Calculated properties

- intermediate in the aqueous cleavage of the Si-Br bond of Si(SiH3)3-Br (a cluster model of silicon after a halogen's etch) by F⁻, 6 further explicit waters, etchant at 1 mol/L, associative path; at this point: adduct: B3LYP-D4/C-PCM silicon–bromine separation along the bond to the leaving group 2.895 Å, new Si–F bond length 1.738 Å, ∠(new bond, bond to LG) 180 °